First-principles data

PBEsol run on Cs₂NaLi₃As₂ (#6), Hg incorporated on the Na sublattice, sublattice concentration 1/4 (remark: doubtful) finished: substitution energy = 0.43 eV
r2SCAN run on MnFe₂Al₃ (#123) (remark: doubtful: it relaxed to a cell whose proportions differ from the given one's by over 8%) finished: atomic volume = 13.1 Å3/atom
HSE12s run on TiNbCSn (#164), neutral Ti antisite on the Nb site, supercell size: 32 atoms finished: electronic DOS in a window of about ±0.4 eV centered on the Fermi energy = 0.397 states/eV per atom
HSE06 run on HgCd₃S₂Se₂ (#8) finished: atomic volume = 27.4 Å3/atom